First-principles data

Ba2RhPt3Ga4 [P-4m2] was studied in DFT (r2SCAN), where its computed band gap equals 0.0 eV.
orthorhombic perovskite CaCoO3 was studied in hybrid DFT (HSE06), where its computed band gap equals 0.4 eV.
Within r²SCAN+rVV10, Tl2ReO2F4 [C2/m, no. 12] is found to have a computed band gap of 1.8 eV.
KAsTeO6 [P312] was studied in hybrid DFT (HSE06), where its computed band gap equals 4.9 eV.
Bi3IrO7 [P-1] was studied in hybrid DFT (HSE06), where its computed band gap equals 0.6 eV.
Zr3Mo [P4/mmm, no. 123] was studied in DFT (r2SCAN), where its computed band gap equals 0.0 eV.
RaAgF4 [I4/mcm] was studied in hybrid DFT (HSE06), where its computed band gap equals 3.0 eV.
Y3N2S [P63/mmc] was studied in hybrid DFT (HSE06), where its computed band gap equals 0.0 eV.